Formula	Space group	System	Theory	Calculated maximum bandgap in the neighbourhood of the Fermi energy [eV]	Calculated electronic gap between occupied and empty levels [eV]
ordered Mg$_{0.5}$Hg$_{0.5}$Se$_{0.5}$Te$_{0.5}$	Pmm2	neutral V$_{Mg}$ defect, 32-atom supercell	r2SCAN	0.866	0.000
stannite-type Cu$_{2}$HgSiTe$_{4}$	-	Pt$_{Hg}$ defect, 1 out of 4	HSE06	0.314	0.000